DFT-r2SCAN predicts that IrPtCuAl (space group No. 47) has a lowest Γ-point phonon frequency excluding acoustic modes (imaginary reported as negative) of 78.68 1/cm. AM05 predicts that Hf₆Mo₃TlIn₂ (space group No. 65) has an electronic DOS in a window of about ±0.4 eV centered on the Fermi energy of 0.574 states/eV per atom. vdW-DF3-opt2 gives Mo3Rh2Pt (space group P-6m2) an electronic DOS in a window of about ±0.2 eV centered on the Fermi energy of 0.871 states/eV per atom, an isotropic shear modulus μ (Hill approximation) of 108.3 GPa, an aggregate Young's modulus Y (VRH) of 287.9 GPa, a C11 of 394.1 GPa, a C12 of 254.8 GPa and a C13 of 175.2 GPa. r²SCAN+rVV10 gives Mo₆PtRh (space group No. 200) a calculated band gap Eg of 0.00 eV. GAM gives ScCuSeTe (space group No. 166) an atomic volume of 26.2 Å³/atom. DFT (LDA) gives CaSrNF (space group No. 160) an enthalpy of formation of -2.12 eV per atom. PET-OMat-S (machine-learned potential) predicts that Fe₃Rh (space group No. 221) (remark: not the ground state) has a bulk modulus B of 85 GPa. DFT-r2SCAN gives LiIn3Sb2Te2 (space group P-4m2) (remark: without LO-TO splitting) a highest phonon wavenumber at q = 0 (without LO–TO splitting) of 313 1/cm. Hartree-Fock predicts that KNaO (space group No. 64) (remark: without LO-TO splitting) has a highest phonon wavenumber at q = 0 (without LO–TO splitting) of 448 1/cm. DFT-PBEsol predicts that Mo2Cu (space group I4/mmm) has a Debye temperature ΘD from the average sound velocity of 370.1 K. DFT-HSE06 predicts that BaCd2AgSi (space group I4mm) has an enthalpy of formation of -0.27 eV per atom. DFT-PBEsol predicts that VCu₂Zn (space group No. 123) has an atomic volume of 12.2 Å³/atom.